First-principles data

FeBaSi4O10 [P4/ncc, no. 130] was studied in revTPSS, where its net spin moment equals 0.25 μB/atom.
Experimentally, RuSe2 (Pa-3) has a formation enthalpy of -175.3 kJ/mol (298.15 K, weighted average of second- and third-law evaluations, selenium vapour pressure). RuSe2 [Pa-3] was studied in vdW-DF3-opt2, where its formation energy per atom equals -0.45 eV/atom.